When Li₂LuScO₄ (P2₁/m) is calculated with HSE06, the calculated least direct gap is 6.00 eV.

When CsAgF5 (P4/mmm) is calculated with r2SCAN, the volume is 20 Å³ per atom.